Simulation summary

rev-vdW-DF2 run on the reaction AlH3(N(CH3)3)* → AlH2(N(CH3)3)* + H* on Ir(111) precovered with 3.1 acac per nm², 1.61 nm² cell, acac: acetylacetonate (remark: this method missed its lab check on clean surfaces' barriers; the layer has a lower arrangement that the search missed; the layer rearranges into a higher form than its reference, and a lower one may exist; the search may have missed a lower arrangement of the layer; any barrier to entering the layer is left out) finished: apparent activation barrier, referenced to the gas-phase reactant = -3.25 eV
RPBE//rev-vdW-DF2 run on reaction EtCpH* → (EtCp)* + H* on Ni/Si-terminated NiSi(111) precovered with 1.9 (EtCp) per nm², 1.54 nm² cell, EtCpH: 1-ethylcyclopentadiene (remark: any barrier to entering the layer is left out) finished: apparent activation barrier, referenced to the gas-phase reactant = 0.50 eV
RPBE//rev-vdW-DF2 run on reaction (CH3)2NNH2* → N(CH3)2* + NH2* on Rh(111) precovered with 1.3 hfac per nm², 1.57 nm² cell, hfac: hexafluoroacetylacetonate (remark: any barrier to entering the layer is left out) finished: apparent activation barrier, referenced to the gas-phase reactant = -0.24 eV
r2SCAN+rVV10//rev-vdW-DF2 run on the reaction SiH2I2* → SiHI2* + H* on Si-terminated PtSi(011) (axes b < a < c) precovered with 10.1 F per nm², 1.58 nm² cell (remark: the same calculation in rev-vdW-DF2 missed its lab check on clean surfaces' barriers; the layer has a lower arrangement that the search missed; the surface itself rearranges; counts from the reactant's rearranged layer; the top may be too high, as its layer is in a higher form than the reactant's; may include a further rebuilding of the surface; any barrier to entering the layer is left out) finished: apparent activation barrier, referenced to the gas-phase reactant = -0.25 eV
RPBE//rev-vdW-DF2 run on CH₃CH₂OH(ads) → CH₃CHOH(ads) + H(ads) on Ru(0001) with 1.3 nm⁻² of preadsorbed hexafluoroacetylacetonate, 1.59 nm² cell, hfac: hexafluoroacetylacetonate (remark: any barrier to entering the layer is left out) finished: apparent activation barrier, referenced to the gas-phase reactant = 0.71 eV
RPBE//rev-vdW-DF2 run on chlorine loss from adsorbed Si₂Cl₆ (Si₂Cl₆* → SiCl₂SiCl₃* + Cl*) on the Si-terminated C54-TiSi₂(111) slab carrying 8.8 preadsorbed CH₃/nm², slab cell with a surface area of 1.36 nm² (remark: the surface itself rearranges; may include a further rebuilding of the surface; the barrier may be too low, as DFT didn't follow the whole path) finished: apparent activation barrier, referenced to the gas-phase reactant = 2.77 eV
rev-vdW-DF2 run on reaction Cu(acac)2* → Cu(acac)* + acac* on Al-terminated θ-CuAl2(001) precovered with 1.6 acac per nm², 1.83 nm² cell, acac: acetylacetonate (remark: this method missed its lab check on clean surfaces' barriers; the saddle has no imaginary mode on a rigid slab; the surface itself rearranges; the layer rearranges into a higher form than its reference, and a lower one may exist; the saddle is mainly another motion than the bond's breaking) finished: apparent activation barrier, referenced to the gas-phase reactant = -3.89 eV
rev-vdW-DF2 run on reaction AlH3(N(CH3)3)* → AlH3* + N(CH3)3* on Mo(110) precovered with 2.3 (Cp) per nm², slab cell with a surface area of 1.75 nm² (remark: this method missed its lab check on clean surfaces' barriers) finished: apparent activation barrier, referenced to the gas-phase reactant = -2.29 eV